DFT results

crystal  case  functional  remark  lower limit of log10 of the uptake rate on Si$_{3}$N$_{4}$ over that on SiO$_{2}$ at 150 °C  lower limit of log10 of the uptake rate on Si$_{3}$N$_{4}$ over that on SiO$_{2}$ at 250 °C  lower limit of log10 of the uptake rate on Si$_{3}$N$_{4}$ over that on SiO$_{2}$ at 350 °C  upper end of the estimated range of log10 of the Si$_{3}$N$_{4}$-to-SiO$_{2}$ uptake rate ratio at 150 °C  upper end of the estimated range of log10 of the Si$_{3}$N$_{4}$-to-SiO$_{2}$ uptake rate ratio at 250 °C  upper end of the estimated range of log10 of the Si$_{3}$N$_{4}$-to-SiO$_{2}$ uptake rate ratio at 350 °C
a-Si$_{3}$N$_{4}$ (4.3 NH$_{2}$/nm², 4.3 NH/nm²) vs. a-SiO$_{2}$ (4.1 OH/nm²)  initial uptake of Mo(C6H6)2 with no inhibitor, P$_{prec}$ = 10 Pa  transition-state theory on HSE06-D3(BJ)//r2SCAN+rVV10 (no better than guessing on published processes)  r2SCAN+rVV10 missed its lab check on sticking probabilities; first steps on ideal surfaces, not a film's selectivity; one patch of a glass that a learned potential made; the limits are for a further step that takes 1 s or no time; the slab has a lower form; this approach missed its lab check on selectivity; uptake on Si3N4 may be too low; uptake on SiO2 may be too low  -12.2  -9.8  -8.2  -8.7  -5.2  -2.2